* In4Al2N5As in Cm, neutral V_In defect (site 1 of 4), calculated in a cell of 36 atoms: DFT (r2SCAN) density of states within about 0.4 eV of the Fermi energy 0.195 states/eV per atom
* Ti5In2Sb in I4/mmm: GAM density of states within about 0.4 eV of the Fermi energy 0.983 states/eV per atom
* TiSn3S6Te2 in P3m1, neutral V_S defect (site 5 of 6), calculated in a cell of 36 atoms: rVV10 density of states within about 0.4 eV of the Fermi energy 0.351 states/eV per atom
* Y5AgZn2 in Fmmm, neutral Zn-on-Ag antisite, 32-atom cell: BEEF-vdW density of states within about 0.4 eV of the Fermi energy 1.206 states/eV per atom
* CaMg3Bi3 in R-3, neutral O_i defect, calculated in a cell of 28 atoms: HISS density of states within about 0.4 eV of the Fermi energy 0.241 states/eV per atom
* Ta2Nb4As3P3 in Cm, Ge substituting for P (next to 5 Nb and 1 Ta), 1 in 9: hybrid DFT (HSE06) density of states within about 0.4 eV of the Fermi energy 0.171 states/eV per atom
* In3Se4 in P-43m: hybrid DFT (HSE06) density of states within about 0.4 eV of the Fermi energy 0.284 states/eV per atom, G_VRH 1.50 GPa, E_Hill 4.42 GPa, elastic tensor component C11 27.26 GPa, elastic tensor component C12 26.62 GPa, elastic tensor component C44 3.62 GPa
* Mg3Zn8Ga in Cm, neutral V_Zn defect (site 5 of 6), calculated in a cell of 36 atoms: DFT (r2SCAN) density of states within about 0.4 eV of the Fermi energy 0.269 states/eV per atom
* Co7PdNi2 in P3m1: DFT (r2SCAN) density of states within about 0.4 eV of the Fermi energy 0.761 states/eV per atom, electron spin polarization in an energy window around E_F -64.36 %, largest single-site spin moment (m_max) 1.992 Bohr magnetons
* Fe2NiB in Pnma: r²SCAN-L density of states within about 0.4 eV of the Fermi energy 0.703 states/eV per atom, electron spin polarization in an energy window around E_F -34.72 %, largest single-site spin moment (m_max) 2.134 Bohr magnetons
* ZnInGeAs3 in Cm, Cu_Zn defect, site fraction 1/6: r²SCAN+SOC density of states within about 0.4 eV of the Fermi energy 0.141 states/eV per atom
* PdAgCu4Sn2 in Pm: SG4 density of states within about 0.4 eV of the Fermi energy 0.313 states/eV per atom
* Mg2InBi in Pmmn: DFT (r2SCAN) (remark: doubtful) density of states within about 0.4 eV of the Fermi energy 0.418 states/eV per atom
* Hf2TiCrN4 in I-4m2, W substituting for Cr, 1 in 4: N12 density of states within about 0.4 eV of the Fermi energy 0.466 states/eV per atom, electron spin polarization in an energy window around E_F 8.79 %, largest single-site spin moment (m_max) 2.447 Bohr magnetons
* TaCo2 in Fd-3m, In_Co defect, site fraction 1/16: hybrid DFT (HSE06) density of states within about 0.4 eV of the Fermi energy 0.523 states/eV per atom, electron spin polarization in an energy window around E_F 13.87 %, largest single-site spin moment (m_max) 2.296 Bohr magnetons
* Zr5TaSb2 in C2/c, neutral V_Ta defect, calculated in a cell of 32 atoms: DFT (r2SCAN) density of states within about 0.4 eV of the Fermi energy 0.889 states/eV per atom
* AgSn5 in Fmmm, neutral V_Ag defect, calculated in a cell of 24 atoms: DFT-PBEsol density of states within about 0.4 eV of the Fermi energy 0.467 states/eV per atom
* TaNi7 in P-6m2: DFT-PBEsol density of states within about 0.4 eV of the Fermi energy 1.438 states/eV per atom
* GeSi6C in Pmm2, Sn_Si defect (site 1 of 6), site fraction 1/48: AM05 density of states within about 0.4 eV of the Fermi energy 0.092 states/eV per atom
* La5Si2Te in Fmmm: PBEsol+D3(BJ) density of states within about 0.4 eV of the Fermi energy 1.205 states/eV per atom
* ScV2B6 in P6/mmm, neutral Sc_V defect, calculated in a cell of 27 atoms: HSEsol density of states within about 0.4 eV of the Fermi energy 0.190 states/eV per atom
* V2Al in I4/mmm, neutral B_i defect, calculated in a cell of 27 atoms: rev-vdW-DF2 density of states within about 0.4 eV of the Fermi energy 0.908 states/eV per atom
* ZrMnP in Pnma, Hf_Zr defect, with 12.5% hafnium: DFT (r2SCAN) density of states within about 0.4 eV of the Fermi energy 0.404 states/eV per atom, electron spin polarization in an energy window around E_F -9.01 %, M_tot per cell 17.41 Bohr magnetons, largest single-site spin moment (m_max) 2.632 Bohr magnetons
* Mg2Ga5 in I4/mmm, neutral Ga_Mg defect, calculated in a cell of 28 atoms: optPBE-vdW (remark: doubtful) density of states within about 0.4 eV of the Fermi energy 0.289 states/eV per atom
* Co4PdSe8 in I-4m2: DFT (LDA) density of states within about 0.4 eV of the Fermi energy 0.600 states/eV per atom
* Pt6Ga8Si in R-3, neutral V_Ga defect (6-fold site), calculated in a cell of 30 atoms: r²SCAN+SOC density of states within about 0.4 eV of the Fermi energy 0.215 states/eV per atom
* BaGe6 in P2_1/m: DFT-PBEsol density of states within about 0.4 eV of the Fermi energy 0.313 states/eV per atom
* Ba2Zn7Al in P-4m2: optB88-vdW density of states within about 0.4 eV of the Fermi energy 0.615 states/eV per atom
* Sr2AuCu3Sn4 in P-4m2, neutral V_Sn defect (site 1 of 3), calculated in a cell of 30 atoms: optB88-vdW density of states within about 0.4 eV of the Fermi energy 0.425 states/eV per atom
* MoRhP in Pnma: hybrid DFT (HSE06) density of states within about 0.4 eV of the Fermi energy 0.256 states/eV per atom
* Ca2MnIr4P3 in P-4m2, Cu_Ir defect (site 2 of 3), with 12.5% copper: DFT (r2SCAN) (remark: not the ground state) density of states within about 0.4 eV of the Fermi energy 0.493 states/eV per atom, electron spin polarization in an energy window around E_F -1.45 %, M_tot per cell 7.551 Bohr magnetons, largest single-site spin moment (m_max) 3.637 Bohr magnetons
* L12 TiPd3, Pt_Ti defect, site fraction 1/8: DFT (r2SCAN) (remark: doubtful: the average over energy may be far from the value at the Fermi level itself, and can even change the other way) density of states within about 0.4 eV of the Fermi energy 0.479 states/eV per atom